First-principles data

crystal; symmetry; method; CBM effective mass [m₀]
Ag2In2TeSe3; No. 5; r2SCAN+rVV10; 0.07
RbSrCuF6; No. 74; r2SCAN; 5.80
CuMn2(PO4)3; No. 2; r2SCAN+U; 14.00
Ag2Cr3NbS8; No. 10; r2SCAN; 0.99
KMnCl3; No. 62; r2SCAN+U; 1.30
GeSbTe3; R-3; r2SCAN+rVV10; 0.12
Sr2HgI4; No. 166; r2SCAN+rVV10; 0.84
At2Cl; No. 5; r2SCAN+rVV10; 1.00